First-principles data

Q: What does r2SCAN give for a ScNiB2(210) slab (Pnma) (ISPIN = 1)?
A: The work function is 3.72 eV.

Task: estimate the r2SCAN result for a LaCoAsH(101) slab (P4/nmm).
Answer: work function 3.89 eV

Task: estimate the r2SCAN result for a Hf2TaC3(10-12) slab (P-3m1).
Answer: work function 3.54 eV

Task: estimate the r2SCAN result for the (010) surface of Y2ScRu (Pnma).
Answer: work function 2.70 eV

Q: What does r2SCAN give for a Li3Ni4Ge2(0001) slab (P-3m1)?
A: The work function is 2.58 eV.

Q: What does r2SCAN give for an AlIr2O6(101) slab (P42/mnm)?
A: The work function is 6.57 eV.

Task: estimate the r2SCAN result for the (170) surface of HfNbB3 (Cmcm).
Answer: work function 4.41 eV

Q: What does r2SCAN give for a Nb2NiSi2(001) slab (C2/m) (ISPIN = 1)?
A: The work function is 4.82 eV.

Task: estimate the r2SCAN+rVV10 result for an YZrSn(001) slab (P4/nmm).
Answer: work function 3.06 eV

Task: estimate the r2SCAN+D4 result for a Zr3TaSe8(0001) slab (P-3m1).
Answer: work function 5.13 eV

Task: estimate the r2SCAN result for an Y2Co3Si(01-12) slab (R-3m).
Answer: work function 3.15 eV

Task: estimate the r2SCAN result for the (010) surface of Mg3Au6Zn (P21/m).
Answer: work function 4.43 eV